Simulation summary

formula & symmetry & case & theory & remark & quadrupole coupling eQVzz/h of ²⁷Al [MHz] & field-gradient asymmetry η & net spin on the atom (in its Voronoi cell) [electrons] & net s spin on the atom (in its PAW sphere) [electrons] & net p spin on the atom (in its PAW sphere) [electrons] & net d spin on the atom (in its PAW sphere) [electrons] \\
\hline
wurtzite AlN & P63mc & C on Al's site, charge 0, spin 1/2, about Cs symmetry, nucleus: Al with 4 N at 1.87 to 2.03 Å, 3.15 Å from the atom with the most spin & HSE06 & - & -7.97 & 0.44 & 0.029 & 0.009 & 0.011 & 0.001 \\
antiferrodistortive strontium titanium oxide & - & Al_Ti center, charge 0, spin 1/2, about C1 symmetry, nucleus: Al with 6 O at 1.88 to 1.95 Å, part of the defect, 1.92 Å from the atom with the most spin & HSE06 & this charge is never the stable one; some of the distortion may be the host's own & 2.51 & 0.27 & -0.009 & -0.002 & -0.004 & -0.003 \\